Compound  Space group  System  Method  Remark  Highest-frequency Γ mode without LO–TO splitting [1/cm]
orthorhombic Ag3Cu3Ga2  Pmmm, No. 47  -  PET-OMat-S (machine-learned potential)  without LO-TO splitting  192
tetragonal Pd5Ni2Sb  I4/mmm, No. 139  -  PET-OMat-S (machine-learned potential)  without LO-TO splitting  222
tetragonal Cs2VF2I4  I4/mmm, No. 139  -  PET-OMat-S (machine-learned potential)  without LO-TO splitting  688
C6H4S4  P21/c  at 4.5 GPa  PET-MAD-S 1.6+D3(BJ) (machine-learned potential)  without LO-TO splitting  3268
orthorhombic VPdCoNi  Pmmm, No. 47  -  MACE-MPA-0 (machine-learned potential)  without LO-TO splitting  252
tetragonal VRuFe2  P4/mmm, No. 123  -  DFT (PBEsol)  without LO-TO splitting  294
rhombohedral Nb2CoAl3  R-3m, No. 166  -  DFT (PBEsol)  without LO-TO splitting  532
hexagonal HgZnTe2  P63mc, No. 186  -  PET-OMat-S (machine-learned potential)  without LO-TO splitting  176
trigonal Cu7Pd2  P-31m, No. 162  -  EAM (force field)  without LO-TO splitting  225
Kr  P63/mmc  -1% uniaxial strain along [1-100]  HSE06+D3  without LO-TO splitting  39
monoclinic YAgCd  C2/m, No. 12  -  DFT (PBEsol)  without LO-TO splitting  186
triclinic C24H12Cl4N4O2S8  P-1, No. 2  external pressure of 0.5 GPa  r²SCAN+D3(BJ)  without LO-TO splitting  3283
monoclinic HfZrV4Mo2C6  Pm, No. 6  -  PET-OMat-S (machine-learned potential)  without LO-TO splitting  698
trigonal NiPd2In3  P3m1, No. 156  -  SevenNet-l3i5 (machine-learned potential)  without LO-TO splitting  216
tetragonal Mn3Co4Pt  P-4m2, No. 115  -  SevenNet-0 (machine-learned potential)  without LO-TO splitting  228
monoclinic ScBiSe3  P21/m, No. 11  -  DFT (PBEsol)  without LO-TO splitting  270